Q: What does mBEEF give for Ti<sub>3</sub>MoSi<sub>4</sub> in Cmc2<sub>1</sub>?
A: The mean density of states in a window of roughly ±0.4 eV centred on E<sub>F</sub> is 0.561 states/eV per atom.

Task: estimate the DFT (r2SCAN) result for Sc<sub>4</sub>Pt<sub>2</sub>Ag in R-3m.
Answer: mean density of states in a window of roughly ±0.2 eV centred on E<sub>F</sub> 0.691 states/eV per atom

Q: What does DFT (PBEsol) give for Ir on the vanadium site in A15 V<sub>3</sub>Co (substituted fraction x = 1/24)?
A: The substitution energy is -0.58 eV.

Task: estimate the optB86b-vdW result for Si substituting for Al (site 3 of 4) in NiCu3Al2 in P3m1 (25% Si) (remark: doubtful: the cells may be in different spin or electronic states, so their differences needn't come from the stated change).
Answer: mean density of states in a window of roughly ±0.4 eV centred on E<sub>F</sub> 0.533 states/eV per atom and total spin magnetic moment of the cell 0.294 μB

Q: What does hybrid DFT (HSE06) give for a film, in (010) orientation, of GaAl<sub>2</sub>N<sub>3</sub> (film thickness ~14 Å, {110}-oriented with respect to the parent cubic axes, B in place of the outermost Al)?
A: The calculated band gap is 3.20 eV.

Q: What does DFT (r2SCAN) give for the Hf<sub>5</sub>Te<sub>4</sub> (101) surface in I4/m (d<sub>slab</sub> = 7.0 Å)?
A: The mean density of states in a window of roughly ±0.2 eV centred on E<sub>F</sub> is 0.691 states/eV per atom.

Task: estimate the DFT (r2SCAN) result for Mg<sub>2</sub>LaCd<sub>3</sub> in Amm2.
Answer: volume per atom 24.7 Å³ per atom

Q: What does DFT (r2SCAN) give for PdTe in R3m?
A: The cell length a is 11.20 Å and the c lattice constant is 3.770 Å.

Task: estimate the DFT (PBEsol) result for SrLaBiZrO6 in R3.
Answer: mixing energy relative to SrBi<sub>2</sub>ZrO<sub>6</sub> and SrLa<sub>2</sub>ZrO<sub>6</sub> in the R3 structure -6.747 meV atom⁻¹

Task: estimate the AM05 result for Zr<sub>3</sub>Ti<sub>3</sub>GaSb<sub>2</sub> in P-62m.
Answer: mean density of states in a window of roughly ±0.4 eV centred on E<sub>F</sub> 0.616 states/eV per atom

Task: estimate the BEEF-vdW result for a neutral N vacancy (site 3 of 3) in Nb4WCr3N4 in Amm2 (24-atom cell, from the pure elements) (remark: doubtful: it includes the strain energy of another functional's geometry).
Answer: defect formation enthalpy ΔH<sub>f</sub> 2.37 eV

Task: estimate the SOGGA11 result for Ca on the Sn site in Ti<sub>2</sub>Sn in P6<sub>3</sub>/mmc (substituted fraction x = 1/12) (remark: doubtful: it includes the strain energy of another functional's geometry).
Answer: substitution energy 3.90 eV

Q: What does M06 give for Y2Sc2GaN5 in R3m?
A: The calculated width of the largest electronic gap close to E<sub>F</sub> is 2.110 eV and the calculated HOMO-LUMO energy gap ΔE<sub>HL</sub> is 2.110 eV.

Task: estimate the mTASK result for Fe<sub>2</sub>CoNi<sub>5</sub> in Cmmm.
Answer: mean density of states in a window of roughly ±0.4 eV centred on E<sub>F</sub> 0.487 states/eV per atom, degree of spin polarisation around E<sub>F</sub> -50.52 % and maximum atom-resolved spin moment 3.263 μB

Q: What does HISS give for the (010) surface of BaMgAl2Si in Imm2 (9.2 Å film) (remark: doubtful)?
A: The mean density of states in a window of roughly ±0.2 eV centred on E<sub>F</sub> is 0.521 states/eV per atom.

Q: What does DFT (PBEsol) give for a neutral Si-on-Cu antisite defect (site 2 of 3) in Sr<sub>2</sub>NiCu<sub>3</sub>Si<sub>2</sub> in P3m1 (32-atom supercell, referenced to the pure elements)?
A: The defect formation enthalpy ΔH<sub>f</sub> is -0.39 eV.

Task: estimate the hybrid DFT (HSE06) result for Mg<sub>2</sub>Zn<sub>6</sub>SeS<sub>3</sub>Te<sub>4</sub> in Fmm2.
Answer: formation energy from the elements -0.84 eV/atom

Q: What does DFT (PBEsol) give for a neutral missing Te atom in a sheet of SnTeS<sub>4</sub> (periodic cell with 36 atoms)?
A: The E<sub>vac</sub> − E<sub>F</sub> is 6.09 eV.

Q: What does PET-MAD-S 1.6 (machine-learned potential) give for the Sn<sub>3</sub>AsTe<sub>2</sub> (001) surface in C2/m (d<sub>slab</sub> = 6.6 Å)?
A: The surface energy σ is 0.33 J/m2.

Q: What does DFT (LDA) give for Re on the Ge site in In<sub>2</sub>Ge<sub>2</sub>O<sub>7</sub> in Fd-3m (substituted fraction x = 1/8) (remark: doubtful: the moment doesn't fit the electron count, so bands are partly filled on this k-mesh)?
A: The total spin magnetic moment of the cell is 2.889 μB and the maximum atom-resolved spin moment is 1.867 μB.

Task: estimate the DFT (LDA) result for the Ag<sub>2</sub>SnSe<sub>3</sub> (010) surface in Cmc2<sub>1</sub> (d<sub>slab</sub> = 7.3 Å).
Answer: calculated minimum direct band gap 0.621 eV

Task: estimate the hybrid DFT (HSE06) result for the (100) surface of NiHfAs2 in P4/nmm (9.5 Å film) (remark: doubtful: it includes the strain energy of another functional's geometry).
Answer: surface energy σ 1.42 J/m2

Task: estimate the DFT (LDA) result for the Rb<sub>4</sub>OBr<sub>2</sub> (100) surface in I4/mmm (d<sub>slab</sub> = 13.5 Å).
Answer: ionization energy 2.61 eV

Q: What does DFT (LDA) give for the VAu<sub>3</sub> (001) surface in P4/nmm (d<sub>slab</sub> = 13.3 Å) (remark: doubtful: it includes the strain energy of another functional's geometry)?
A: The surface energy σ is 1.69 J/m2.

Task: estimate the rVV10 result for a film, in (100) orientation, of CuFeSb (≈8-Å-thick layer).
Answer: calculated band gap 0.00 eV

Task: estimate the DFT (r2SCAN) result for a neutral Te-on-Sn antisite defect (next to 5 Se and 1 Te) in Sn<sub>3</sub>Ge<sub>3</sub>Se<sub>5</sub>Te in P1 (36-atom supercell, referenced to the pure elements) (remark: doubtful).
Answer: defect formation enthalpy ΔH<sub>f</sub> 1.53 eV

Task: estimate the MGGAC result for the TiTaNb (100) surface in I4mm (d<sub>slab</sub> = 6.5 Å) (remark: doubtful: the cells may differ in a second way, such as a distortion that only some of them made, so their differences needn't come from the stated change).
Answer: E<sub>vac</sub> − E<sub>F</sub> 3.77 eV

Task: estimate the hybrid DFT (HSE06) result for TaNiAl<sub>2</sub> in P4/mmm (remark: doubtful: it includes the strain energy of another functional's geometry).
Answer: formation energy from the elements -0.54 eV/atom

Task: estimate the rVV10 result for Fe on the Mn site in MnI<sub>4</sub> in P-1 (substituted fraction x = 1/6) (remark: doubtful: the moment doesn't fit the electron count, so bands are partly filled on this k-mesh).
Answer: total spin magnetic moment of the cell 17.25 μB and maximum atom-resolved spin moment 3.154 μB

Q: What does MACE-MPA-0 (machine-learned potential) give for BaSr<sub>2</sub>Zn in P4/mmm (remark: without LO-TO splitting)?
A: The highest optical phonon frequency at Γ is 96 1/cm.

Experimentally, undoped Cu2HgSnSe4 (tetragonal, I-42m) has a band gap of 0.17 eV.
Task: estimate the hybrid DFT (HSE06) result for Bi on the Sn site in Cu<sub>2</sub>HgSnSe<sub>4</sub> in Pmn2<sub>1</sub> (substituted fraction x = 1/4).
Answer: calculated width of the largest electronic gap close to E<sub>F</sub> 0.491 eV and calculated HOMO-LUMO energy gap ΔE<sub>HL</sub> 0.000 eV

Task: estimate the hybrid DFT (HSE06) result for Mg3S2Se in Cm.
Answer: formation energy from the elements -1.50 eV/atom